Computed values

Crystal, System, Functional, Remark, Result
B diffusion along the Σ19 (116)[1-10] symmetric tilt grain boundary in bcc W, -, RPBE, the same calculation in r2SCAN missed its lab check, sum of migration energy along [1-10] and any defect formation energy 1.40 eV
S diffusion along the coincidence interface of Rh(111) with Al-terminated α-Al2O3(0001), "matched at 3:1 surface cells, rotated by 30°, Al2O3 strained by -2.2% and -2.2%", RPBE, the same calculation in r2SCAN missed its lab check; an idealized interface; the cell's two interfaces act on each other across the thin layer, "sum of migration energy along [-101] and any defect formation energy 1.42 eV; sum of migration energy along [1-21] and any defect formation energy 1.42 eV; activation energy difference relative to bulk diffusion, along the easiest direction -0.65 eV; minimum Qgb plus segregation energy, relative to lattice diffusion -1.78 eV"
S diffusion along the coincidence interface of Ir(111) with two sheets of graphene, "13:16 surface unit cell match, twist angle 13.9°, graphene strain -0.5% and -0.5%", rev-vdW-DF2, the same calculation in r2SCAN missed its lab check; an idealized interface, "sum of migration energy along [-101] and any defect formation energy 0.83 eV; sum of migration energy along [1-21] and any defect formation energy 0.83 eV; activation energy difference relative to bulk diffusion, along the easiest direction -2.04 eV; minimum Qgb plus segregation energy, relative to lattice diffusion -5.39 eV"
Ti diffusion along the Mo(110)/β-Si₃N₄(0001) coincidence interface, "domain-matched at 15:2 surface unit cells, 19.5° twist, Si₃N₄ carrying strains of 3.6% and 1.5%", RPBE, the same calculation in r2SCAN missed its lab check; an idealized interface, "sum of migration energy along [-111] and any defect formation energy 3.77 eV; sum of migration energy along [1-12] and any defect formation energy 3.77 eV; activation energy difference relative to bulk diffusion, along the easiest direction -0.33 eV; minimum Qgb plus segregation energy, relative to lattice diffusion -0.92 eV"